{"formula": "TlZn2AuO4", "sg": "R-3m", "xc": "r2SCAN", "volumetric mass density [g/cc]": 8.96, "cohesive energy per atom [eV atom⁻¹]": 3.54}
{"formula": "Al6BeNaNi4O18", "sg": "No. 11", "case": "double counting: following, kelvin: 600", "xc": "r²SCAN+DMFT at 600 K, paramagnetic", "maximum persistent local magnetic moment along one axis in the paramagnetic state (DMFT) [μB]": 2.76, "max. local √⟨m_z²⟩ (DMFT) [μB]": 2.80}
{"formula": "NbO2Sr", "sg": "No. 139", "xc": "r2SCAN", "largest atom-resolved magnetic moment [μB]": 0.31}
{"formula": "SbBr3Cl4", "sg": "C2/m", "xc": "optB86b-vdW", "enthalpy of formation [eV atom⁻¹]": -0.53}
{"formula": "S4W", "sg": "No. 2", "xc": "r²SCAN+rVV10", "volume per atom [Å^3/atom]": 20.3}
{"formula": "CoPd4Sn4Zr4", "sg": "No. 215", "case": "double counting: fixed, bands: pbesol, kelvin: 600", "xc": "PBEsol+DMFT at 600 K with a fixed double counting, paramagnetic", "DMFT-calculated electronic gap of the paramagnet [eV]": 0.0, "DFT+DMFT mass enhancement factor": 2.83, "Sommerfeld coefficient γ per formula unit from DMFT [mJ/(mol K²)]": 65.5, "maximum persistent local magnetic moment along one axis in the paramagnetic state (DMFT) [μB]": 1.50, "max. local √⟨m_z²⟩ (DMFT) [μB]": 1.77}
{"formula": "TlGeSe3", "sg": "Pbca", "xc": "r2SCAN", "magnetic moment [μ_B/atom]": 0.00}
{"formula": "GeSi2Te5", "sg": "No. 2", "xc": "r²SCAN+rVV10", "computed Eg (direct) [eV]": 0.73}
{"formula": "AlHfMn3Nb", "sg": "No. 186", "case": "(10-11) surface", "xc": "r2SCAN", "specific surface energy [J/m^2]": 2.33}
{"formula": "Mn3P3Sc", "sg": "No. 162", "xc": "r²SCAN+rVV10", "volume per atom [Å^3/atom]": 18.1}
{"formula": "TiNb4Te2S6", "sg": "P-1", "case": "(-111) surface", "xc": "r2SCAN", "specific surface energy [J/m^2]": 0.47}
{"formula": "MoMn3AlAs4", "sg": "P4/m", "xc": "r²SCAN+rVV10", "volume per atom [Å^3/atom]": 16.7}